Computed values

Within r2SCAN, of the electrons alone, at long wavelengths, Cs2Na3(CN2)2(N3) (space group Fmm2) is found to have a refr. index of 1.692 and a linear birefringence of 0.051.

Within r2SCAN, of the electrons alone, at long wavelengths, PbHgO2 (space group R-3m) is found to have a refr. index of 2.343 and a linear birefringence of 0.269.

Within r2SCAN, of the electrons alone, at long wavelengths, BaSiN2 (space group I-42d) is found to have a refr. index of 2.367 and a linear birefringence of 0.090.

calcium metagermanate perovskite (space group Pnma) was studied in r2SCAN, of the electrons alone, at long wavelengths, where its refr. index equals 2.019 and its linear birefringence equals 0.008.